DFT results

Formula, Symmetry, System, Functional, Volume [Å³/atom]
HgZnS2, P3m1, P3m1 order with 38% unlike pairs, Stillinger-Weber (force field), 22.3
Cu2CdSiSe4, I-4, +0.5% uniaxial strain along [001], PBEsol, 22.1